Q: What does optB88-vdW//rev-vdW-DF2 give for Pt(CH2)(CH3)(CO)2 adsorbed on Pt(111) (remark: the same calculation in rev-vdW-DF2 missed its lab check; a bond is so stretched that an adsorbate may be little more than its pieces; a ligand is bound by another atom than usual)?
A: The energy of formation from Pt(s), CH₄(g), H₂O(g) and H₂(g) is 3.58 eV.

Task: estimate the HISS result for an extra carbon atom in an interstitial position near the Al₂O₃/SiC(0001) boundary (4H polytype) (1.7 Å into the amorphous Al2O3 from interface 2, the C face, (000-1), of 4H-SiC against Al2O3, bonded to 1 Al + 2 O at charge 0, bonded to 2 Al + 1 O at charge -4, Fermi level at the VBM of 4H-SiC, against graphite) (remark: one site in one model; includes a wider rearrangement of the stack; not converged with the cell's size; not checked against measurements).
Answer: formation energy (q = 0) 2.49 eV

Task: estimate the optB88-vdW//rev-vdW-DF2 result for SiH₂I on CoSi(100) (Co/Si termination) precovered by 1,4-diisopropyl-1,4-diazabutadiene at 0.6 per nm² (1.56 nm² cell, iPr-dad: 1,4-diisopropyl-1,4-diazabutadiene) (remark: the same calculation in rev-vdW-DF2 missed its lab check on clean surfaces).
Answer: ΔE_f (vs. SiH₄(g), HI(g), H₂(g)) -2.70 eV

Q: What does optB88-vdW//rev-vdW-DF2 give for atomic C adsorbed on Al-terminated γ-TiAl(110) precovered with 13.9 N per nm² (simulation cell of 1.37 nm² in the surface plane) (remark: the same calculation in rev-vdW-DF2 missed its lab check on clean surfaces; the surface itself rearranges; the layer rearranges into a higher form than its reference, and a lower one may exist; the layer has a lower arrangement that the search missed; may include a further rebuilding of the surface)?
A: The energy of formation from CH₄(g) and H₂(g) is 0.46 eV and the change in adsorbate binding energy from the clean surface (positive = weakened, negative = strengthened) is -0.72 eV.